Simulation summary

[r2SCAN meta-GGA] InGaZnO₄ (amorphous, quench rate = 3 K/ps), O atom (bonded to 1 In, 1 Ga and 1 Zn; 2.86 Å from the defect) at an O vacancy (charge 0; the missing O was bonded to 3 In; nearest metals In at 1.9 Å, In at 2.0 Å, In at 2.1 Å, Zn at 2.9 Å and Ga at 3.4 Å) (remark: not checked against measurements; a learned potential made the glass; with the core hole its sign may differ): O 1s binding energy shift in the initial-state approximation, relative to the O mean in the pristine film = -0.40 eV, change in the atom's initial-state O 1s binding energy on introducing the defect = 0.00 eV